Calculated properties

Calculations on Ag segregant at the Σ11 (113)[1-10] STGB in fcc Cu (on the Cu site under the strongest compression, 1 solute/0.85 nm²) with DFT-r2SCAN (remark: this method missed its lab check) yield a segregation energy ΔE_seg from a bulk Cu substitutional site (negative if bound) of 0.01 eV.